Computed values

Q: What does RPBE ΔSCF on r²SCAN+rVV10 geometries give for a surface Ti atom (bonded to 5 N, and to Al of the adsorbate; 0.1 Å below the adsorbate-free surface's top heavy atom) beside the adsorbed product of the step AlCl3 → AlCl2* + Cl* on pristine TiN (100) facet (coverage 0.86 per nm²) (remark: its lab check passed, but had no case like this; its calibration, in a metal, may not carry over; the product may have lower forms)?
A: The Ti 2p3/2 core-level binding energy (CLBE, Fermi-level reference, aligned to one measured peak) is 454.64 eV.

Task: estimate the r²SCAN ΔSCF on r²SCAN+rVV10 geometries result for a surface Ti atom (bonded to 5 O, and to N of the adsorbate; 1.6 Å below the adsorbate-free surface's top heavy atom) beside intact adsorbed 1,2,4-triazole on hydroxylated (001) face of anatase-phase TiO2 bearing 4.7 terminal OH groups per square nanometer (coverage 0.78 per nm²) (remark: the real surface's full reconstruction is left out; its calibration, in a metal, may not carry over; less sure for a transition metal in a compound).
Answer: binding energy Eb of the titanium 2p3/2 level with respect to the vacuum level of the surface without adsorbates (calibrated to one measured line) 463.53 eV